Simulation summary

| compound | space group | system | method | remark | result |
|---|---|---|---|---|---|
| monoclinic Al₈Mo₃ | #12 | native Mo interstitial (Moᵢ), β = 101° | r2SCAN | not checked against measurements; its lowest form is Mo on Al's site plus Al interstitial; a lower path may exist | migration volume (along a) 5.9 Å³; Vineyard attempt frequency (along a) 1.0 THz; magnitude of the saddle's imaginary frequency (along a) 3.1 THz |
| orthorhombic Rh₂Si | #62 | Rh–Si vacancy pair | r2SCAN | not checked against measurements; a lower path may exist | migration volume (along b) -1.2 Å³; Vineyard attempt frequency (along b) 51 THz; magnitude of the saddle's imaginary frequency (along b) 1.4 THz |